Simulation summary

cubic In2O3, V_In–Ga_In complex, in the lowest form on its migration path / r2SCAN (remark: a rival form or path lies close; an unsure charge correction; not checked against measurements) / relaxation volume in charge state -3 with the Fermi level at the valence band maximum: -2.3 Å³ / relaxation volume of the defect with charge -3, electron chemical potential at the CBM: -18.6 Å³
alpha-Al2O3 (No. 167), Pt_i, in its lowest form at each charge / r2SCAN (remark: not checked against measurements) / relaxation volume in charge state +1 with the Fermi level at the valence band maximum: 21.9 Å³ / relaxation volume of the defect with charge +1, electron chemical potential at the CBM: 29.8 Å³